First-principles data

Within DFT-r2SCAN, cubic Ti2Rh6H (titanium rhodium hydride) [Fm-3m] is found to have a spectral position of the reflectivity minimum of 510 nm and a R at the reflectance dip of 62 %.
Within DFT-r2SCAN, trigonal Ba-Sc-Pd-Ga compound BaScPd2Ga2 [P-3m1] is found to have a spectral position of the reflectivity minimum of 550 nm and a R at the reflectance dip of 45 %.